r²SCAN on HSE06 geometries gives a sulfur–oxygen defect pair (S_As–O_As) in cubic AsGa (charge +1, spin 1/2, about Cs symmetry, nucleus: As with 4 Ga at 2.44 to 2.48 Å, 2.48 Å from the atom with the most spin, mean of 2 alike) (remark: this charge is never the stable one) a C_Q(⁷⁵As) of 28.7 MHz and a net spin within the atom's Voronoi cell of 0.086 electrons.
harmonic transition-state theory on optB88-vdW//rev-vdW-DF2 predicts that SiCl₃OH* → SiCl₂OH* + Cl* on the Mo/Si-terminated (110) surface of tetragonal MoSi₂ (remark: the same calculation in rev-vdW-DF2 missed its lab check on barriers) has a log10 of the rate constant of the forward reaction in s⁻¹ at 200 °C of 12.3, a log10 of the rate constant of the forward reaction in s⁻¹ at 300 °C of 12.3, a log10 of the rate constant of the forward reaction in s⁻¹ at 400 °C of 12.3, a log10 k_b (s⁻¹ per site, unit coverages) at 300 °C of 8.4 and a log10 of the reactive sticking probability at 300 °C of 0.0.
PBEsol gives wurtzite-structure AlN containing 16.7 at.% magnesium and 16.7 at.% germanium relative to total cations (zero external stress, single Al₃₂Mg₈Ge₈N₄₈ SQS cell, concerted ferroelectric switching via layered hexagonal geometry) (remark: not checked against measurements) a polarization reversal barrier of 218.5 meV per formula unit, an energy of the switched state referenced to the as-built state, dopants staying on the same sites of -2.1 meV per formula unit and a spontaneous polarisation along c, taken as half the switched charge of 131.7 μC/cm².
optB88-vdW//rev-vdW-DF2 gives adsorbed C₂H₅ on Ir(111) with preadsorbed Cl at 7.8 atoms/nm² (in-plane cell area 1.03 nm²) (remark: the same calculation in rev-vdW-DF2 missed its lab check on clean surfaces; the layer rearranges into a higher form than its reference, and a lower one may exist; the search may have missed a lower arrangement of the layer) an E_f (vs. CH₄(g), H₂(g)) of 1.51 eV and a coverage-induced change in adsorption energy from the clean surface (positive if weaker) of 0.76 eV.
transition-state theory on r²SCAN+rVV10 predicts that the reaction La-O + CH3OH → La-OCH3 + H-O of one molecule with one La-O bond in LaAlO₃ (amorphous) (one typical site: 2.33 Å bond, attacked La with 7 O neighbors, leaving O with 1 Al and 2 La neighbors, angles to the bond 98° and 131°) (remark: not checked against measurements; a learned potential made the glass; other bonds change too; may be several orders of magnitude too high; the search is unsure in glasses with a metal; the attacked bond doesn't fully break; includes a lasting rearrangement of the glass; a higher saddle may lie on the way; no tunnelling or back reaction) has a log10 of the reaction rate per bond in s⁻¹ at 25 °C, in equilibrium with the gas at 1 bar of -28.1.
r²SCAN ΔSCF on HSE06 geometries gives an added O atom (bonded to 2 Si at 1.61 Å with an angle of 166°; 6.5 Å into the Si from the Si/SiO2 interface at the channel's upper face) at interstitial O (charge 0; 6.5 Å into the Si from the Si/SiO2 interface at the channel's upper face) in a stack of HfO2/SiO2 on Si(001) (remark: atoms' shifts narrowly missed their lab check; one small model of the interface; includes this model's interface dipole) an O 1s XPS chemical shift from the mean line inside the amorphous SiO₂ on the top face of the channel in the defect-free stack of -1.58 eV.
PBEsol at r²SCAN's lattice predicts that C on O's site next to W on Hf's site in HfZrO4 [Pc] (polar orthorhombic phase, Hf and Zr in alternate (001) planes, charge -2, at a 4-fold site of O, C1 symmetry) has a carbon–tungsten bond distance in the defect center of 1.876 Å.
PBEsol predicts that Mn diffusion along the Σ9 (114)[1-10] symmetric tilt grain boundary in fcc Cu (remark: the same calculation in r2SCAN missed its lab check; may depend on the cell's width) has an E_m^[11̄0] (Mn interstitial/interstitialcy) of 0.48 eV and an E_m^[221̄] (Mn interstitial/interstitialcy) of 0.88 eV.
HSE06 predicts that a silicon–silicon defect pair (Si_In–Si_In) in bixbyite In₂O₃ (lowest-energy structure taken separately for each charge) (remark: not checked against measurements) has a relaxation volume of the defect with charge +2, electron chemical potential at the VBM of -17.6 Å³, a defect relaxation volume in charge state +2 at E_F = E_CBM of -5.7 Å³, a lowest (most negative or least positive) strain derivative of the formation energy among defect orientations, (001) biaxial tension, charge state +2, Fermi level at the valence band maximum of 80 meV/%, a max. slope of formation energy vs. (001) biaxial tensile strain across orientational variants of the defect, q = +2, E_F = VBM of 292 meV/%, a strain derivative of the defect formation energy for uniaxial stress along [110] (tensile strain positive), charge state +2, E_F at the VBM, minimum over defect orientations of -31 meV/% and a max ∂E_form/∂ε for [110] uniaxial stress, tension positive, maximum taken over orientations, charge state q = +2, ε_F = VBM of 125 meV/%.
r²SCAN+rVV10 predicts that a Cl atom (bonded to 3 Ta of the surface; one of 2 alike) of reacted BCl3 (split into BCl (on Ta) and 2 × Cl (on Ta)) on pristine tantalum (110) substrate (at a coverage of 0.81/nm²) (remark: other products may be lower) has a minimum Cl–Ta bond distance to the substrate of 2.52 Å, a maximum Cl–Ta bond distance to the substrate of 2.67 Å and a height z (z = 0 at the top heavy atom of the adsorbate-free surface) of 1.9 Å.
r2SCAN gives a Zn atom (bonded to 4 O; 2.90 Å from the defect) at an O vacancy holding one H (charge +1; as H on metal; the missing O was bonded to 2 In and 1 Zn; nearest metals In at 2.0 Å, Zn at 2.1 Å, In at 2.1 Å, Zn at 2.9 Å and Ga at 3.6 Å) in a-InGaZnO (In:Ga:Zn = 2:1:2) (remark: not checked against measurements; a learned potential made the glass; without the cell's charged background, about 0.2 eV higher per unit of positive charge; with the core hole its sign may differ) an initial-state Zn 1s core-level binding energy shift relative to the Zn average in the defect-free film of 0.19 eV and an initial-state Zn 1s core-level binding energy shift relative to the same atom in the defect-free structure of 0.21 eV.
r2SCAN predicts that a Ga atom (bonded to 4 O at 1.79 to 1.94 Å) in amorphous InGaO_x (In/Ga = 1/1) (quenched, defect-free, sample ID 6) (remark: such values missed their lab check; a learned potential made the glass) has a C_Q(⁷¹Ga) of -27.6 MHz and a η_Q of 0.31.
harmonic transition-state theory on rev-vdW-DF2 predicts that the reaction AlH2(N(CH3)3)* → AlH2* + N(CH3)3* on Al-terminated D023-ZrAl3(110) (remark: this method missed its lab check on barriers) has a log10 of the rate constant of the forward reaction in s⁻¹ at 200 °C of 6.8, a log10 of the rate constant of the forward reaction in s⁻¹ at 300 °C of 7.9, a log10 of the rate constant of the forward reaction in s⁻¹ at 400 °C of 8.7 and a log10 k_b (s⁻¹ per site, unit coverages) at 300 °C of 7.7.
harmonic transition-state theory on rev-vdW-DF2 gives the reaction Ni(tmeda)Cl2* + Al(CH3)2* → Ni(tmeda)Cl* + Al(CH3)2Cl* on Ni(111) (tmeda: tetramethylethylenediamine) (remark: this method missed its lab check on barriers; the path may rise further; only an estimate, as no saddle converged) a 200 °C forward rate constant per site at unit coverages, log10(k/s⁻¹) of 13.0, a 300 °C forward rate constant per site at unit coverages, log10(k/s⁻¹) of 13.1 and a 400 °C forward rate constant per site at unit coverages, log10(k/s⁻¹) of 13.1.
r²SCAN+rVV10 predicts that one Cd atom on suspended single-layer 1H-WSe₂ with a pair of neighbouring V_Se in the upper face (TS for passing through the sheet) has an energy cost of deforming the sheet of 5.78 eV.
PBE0-D3(BJ)//ωB97X-D3(BJ) gives the gas-phase dissociative ionization e⁻ + Sn(OH)(iPr-amd) → Sn(OH) + iPr-amd⁺ (rearranged) + 2 e⁻ (iPr-amd: N,N'-diisopropylacetamidinato) (remark: not checked against measurements) a reaction threshold energy from thermochemistry at 0 K of 9.08 eV.
RPBE//r²SCAN+rVV10 predicts that the reaction O-H* + SnCl4 → O-SnCl3* + HCl (first ligand exchange) on α-cristobalite SiO₂(101) with a single-silanol surface concentration of 4.9 × 10¹⁴ cm⁻² (in-plane supercell area of 1.63 nm²) (remark: not checked against measurements) has a reactant adsorption energy (negative if bound) of 0.22 eV, an overall reaction energy ΔE (isolated reactants → isolated products) of 0.68 eV, a net energy change from isolated reactants to isolated products at the most favorable site examined of 0.91 eV, a ΔE_rxn from separated reactants to products still adsorbed on the surface of 0.79 eV and a gaseous product desorption energy of -0.11 eV.
BEEF-vdW on rescaled rev-vdW-DF2 geometries gives inward diffusion of F at the Mo(111) surface (1.9 F atoms/nm², from its most stable site up to 2.15 Å deep to that 2.15 to 4.3 Å deep) (remark: not checked against measurements) an overall activation energy (no ZPE) of 0.68 eV.
RPBE//r²SCAN+rVV10 predicts that the etch step (*Ge)GeF3 + *Ge-F → *Ge + *Ge + GeF4(g) (GeF4 leaving, with a neighbour's F; once the site has reacted with 2 F2) on Si₀.₅Ge₀.₅(100)-(2×1) with its dimer atoms each bearing one F (surface area of 1.22 nm² per cell) (remark: r2SCAN+rVV10 missed its lab check on barriers; a higher saddle may lie on the way; one random arrangement of the alloy; the saddle covers only a later part of the step) has an activation energy barrier of 0.99 eV and an E_a,overall (largest rise from any state to a later one, incl. desorption) of 0.99 eV.
DD-PBE0 on HSE06 geometries gives a boron-on-nitrogen antisite (B_N) in c-BN (charge -1, spin 1/2, about C3v symmetry, nucleus: B with 3 N at 1.55 Å and 1 B at 1.73 Å, 1.73 Å from the atom with the most spin) an isotropic hyperfine parameter a for ¹¹B of 174 MHz, an axial part b of the boron-11 hyperfine tensor (where A∥ = a + 2b) of 29.4 MHz, an e²qQ/h for ¹¹B of 0.04 MHz and a net spin within the atom's Voronoi cell of 0.313 electrons.
r²SCAN ΔSCF gives an O atom (neighbours Ga at 1.87 Å (which has 4 O), In at 2.11 Å (5 O), In at 2.22 Å (5 O); 2.62 Å from the defect) at an O vacancy holding one H (charge +1; as H on metal; the missing O was bonded to 1 In and 2 Ga; nearest metals Ga at 1.8 Å, Ga at 1.9 Å, In at 2.4 Å, Ga at 3.2 Å and Ga at 3.5 Å) in a-InGaZnO (In:Ga:Zn = 1:4:1) (remark: not checked against measurements; a learned potential made the glass; without the cell's charged background, about 0.2 eV higher per unit of positive charge) an oxygen 1s core-level binding energy minus its mean value in the film without defects of 0.21 eV.
RPBE//rev-vdW-DF2 predicts that Co(acac)2 adsorbed on Co/Si-terminated CoSi(100) precovered with 1.9 acac per nm² (1.56 nm² cell, acac: acetylacetonate) (remark: the same calculation in rev-vdW-DF2 missed its lab check on clean surfaces) has an adsorption energy (negative values indicate binding) of 0.42 eV.
PBEsol predicts that a single Sn atom adsorbed on Pt(100) (remark: the same calculation in r2SCAN+rVV10 missed its lab check on metal adatoms) has an adatom adsorption energy E_ads (gas-phase atom as zero, negative if bound) of -6.158 eV.
r²SCAN+rVV10 predicts that the etch step (*Ge)2(*GeCl)GeCl + H2O(g) → (*Ge)2GeCl(OH) + *GeHCl (H2O breaking the Ge-Ge dimer bond) on Ge(100)-2×1 with the dangling bond of every dimer atom saturated by one Cl (simulation cell of 1.28 nm²) has a zero-point energy term ΔZPE in the reaction barrier from the adsorbed state of -0.13 eV.
r²SCAN+rVV10 gives a surface Hf atom (bonded to 6 O, and to F of the adsorbate; 4.0 Å below the adsorbate-free surface's top heavy atom) beside reacted ClF3 (split into ClF2 (on Hf) and F (on Hf)) on a-HfO₂ (6.7 F/nm²) (at a coverage of 0.84/nm²) (remark: one small patch, and a learned potential made the glass; the surface is metastable, as it has a lower form; other products may be lower) a shortest Hf–O bond of 2.02 Å, a maximum Hf–O bond length of 2.21 Å and a Hf–F bond length to the adsorbate of 2.54 Å.
HSE06 on r²SCAN geometries predicts that β-Ga2O3 (C2/m) with Pb on 8.33% of the Ga sites (3.2×10²¹ cm⁻³) (periodic array of neutral dopants, site beside 6 O, at the undoped r2SCAN lattice, site symmetry m, no spin-orbit coupling) (remark: not checked against measurements) has a calculated mean energy of the majority-spin in-gap impurity band above the valence band maximum of 2.65 eV, a calculated onset of the in-gap majority-spin impurity band (VBM set to zero) of 2.04 eV, a calculated E_top − E_VBM of the majority-spin in-gap impurity band of 2.83 eV, a proportion of majority-spin in-gap impurity band states occupied by electrons of 100 %, a dopant (Pb) contribution to the spin-majority defect band in the gap of 41 % and a degree of localisation of the majority-spin in-gap impurity band on the atoms neighbouring Pb of 48 %.
rev-vdW-DF2 predicts that an adlayer of atomic N on Al/Cu-terminated η2-CuAl(001) (axes b < c < a) (1.23 nm² cell) has an electron work function at a surface coverage of 0.8 nm⁻² of 4.21 eV and an average net Bader charge on each adsorbate at 0.8 nm^-2 of -1.95 e.
r²SCAN+rVV10 predicts that a single B atom adsorbed on Rh(111) (remark: not checked against measurements; the slab's magnetism may be an artefact) has an adatom adsorption energy E_ads (gas-phase atom as zero, negative if bound) of -6.593 eV.
r2SCAN predicts that an O atom (bonded to 2 In and 1 Zn; to 2 In and 2 Zn without the defect; 2.79 Å from the defect) at an O vacancy holding one H (charge -1; as H on metal; the missing O was bonded to 2 In and 2 Zn; nearest metals In at 1.7 Å, In at 2.0 Å, Zn at 2.3 Å, Zn at 2.9 Å and Ga at 3.6 Å) in a-InGaZnO (In:Ga:Zn = 5:1:3) (remark: such values missed their lab check; a learned potential made the glass; it may ionize in a larger cell; metals trap two of the electrons, and in HSE06 such forms are almost never as stable as charge +1) has an oxygen-17 quadrupolar coupling C_Q of 4.65 MHz and a η_Q of 0.18.
transition-state theory on rev-vdW-DF2//r²SCAN+rVV10 gives the reaction Al(CH3)3(g) → Al(CH3)2* + CH3* (dissociative adsorption; Al(CH3)2 goes to the Sb atom and CH3 to the Al atom) at two bonded surface atoms (bare Al and bare Sb) on unpassivated clean AlSb(110) surface (A = 1.61 nm² per surface cell) (remark: r2SCAN+rVV10 missed its lab check on barriers) a log10 of the rate in s⁻¹ per unoccupied site for gas-phase reactant at 1 Torr crossing the barrier at 700 °C of 4.2.
LAK on r²SCAN geometries predicts that an O atom (neighbours Ga at 1.83 Å (which has 3 O), Zn at 1.91 Å (4 O), Zn at 1.97 Å (4 O); 3.16 Å from the defect) at an O vacancy holding one H (charge 0; as H on metal; the missing O was bonded to 1 Ga and 2 Zn; nearest metals Ga at 1.9 Å, Zn at 1.9 Å, Zn at 2.2 Å, Zn at 3.4 Å and Ga at 3.8 Å) in a-InGaZnO₄ (remark: a learned potential made the glass; it may ionize in a larger cell; this form is never the stable one in HSE06) has a s-like net spin within the atom's PAW radius of 0.009 electrons and a n_p↑ − n_p↓ within the atomic PAW sphere of 0.051 electrons.
r2SCAN gives an In atom (bonded to 6 O; 3.29 Å from the defect) at interstitial H (charge -1; as H on metal; nearest metals In at 1.9 Å, In at 2.0 Å, In at 2.8 Å, Zn at 3.0 Å and In at 3.2 Å) in amorphous InZnO_x (In/Zn = 5/1) (remark: not checked against measurements; a learned potential made the glass; usually not the lowest form at this charge; includes a lasting rearrangement of the glass; without the cell's charged background, about 0.2 eV higher per unit of positive charge; with the core hole its sign may differ) an initial-state In 1s core-level binding energy shift relative to the In average in the defect-free film of -0.50 eV and an initial-state In 1s core-level binding energy shift relative to the same atom in the defect-free structure of -0.13 eV.